DFT results

GGA-PBEsol run on Zr₅Te₄ (#87), boron on the tellurium site, 1 in every 12 substituted finished: substitutional energy = 2.9 eV
GGA-PBEsol run on Ta₂Ru (#139) finished: average DOS within approximately ±0.2 eV of the Fermi level = 0.862 states/eV per atom, average v_F = 3.971 10⁵ m/s
r²SCAN run on A15 Fe (Pm-3n), (001) surface, 5.0 Å film finished: average distance from each atom to its closest neighbor = 2.329 Å, distance between the top and bottom atomic planes of the slab = 4.593 Å, minimum nearest-neighbour distance = 2.265 Å
SCAN0 run on Mg2GeO4 (Fd-3m) finished: theoretical E_g = 6.6 eV; vs experimental value: Mg2GeO4 (spinel, Fd-3m): optical gap = 5.1 eV (film, spectroscopic ellipsometry)
PET-OMat-S (machine-learned potential) run on Y₂ZrO₅ (#15), neutral zirconium on the yttrium site, 32-atom cell, chemical potentials of the pure elements finished: formation energy E_f = 1.1 eV
vdW-DF-C09 run on VPt₄SSe₉ (#156), neutral platinum vacancy (site 3 of 4), 45-atom cell, chemical potentials of the pure elements (remark: doubtful: it includes the strain energy of another functional's geometry) finished: formation energy E_f = 2.5 eV
LDA run on BaCaGeS₄ (#11), bromine on the sulfur site (site 1 of 3), 1 in every 16 substituted finished: total magnetic moment per cell = 1 μ_B, highest spin magnetic moment among all atomic sites = 0.231 μ_B
GGA-PBEsol run on Mg₂ScZn (#139), (100) face, 9.0 Å thick finished: workfunction = 3.7 eV
Stillinger-Weber (force field) run on ordered Cd₀.₇₅Hg₀.₂₅S (#31) finished: volume per atom = 25 Å³/atom
r²SCAN run on Pd₈AuZn₂ (#12), (001) face, 17.8 Å thick finished: average DOS within approximately ±0.2 eV of the Fermi level = 0.779 states/eV per atom
GAM run on orthorhombic RuB₂, (100) face, 18.5 Å thick (remark: doubtful: it includes the strain energy of another functional's geometry) finished: specific surface energy = 2.7 J m-2
MGGAC run on HfTiV₂N₄ (#160), (112̄0) face, 7.5 Å thick finished: average DOS within approximately ±0.2 eV of the Fermi level = 0.477 states/eV per atom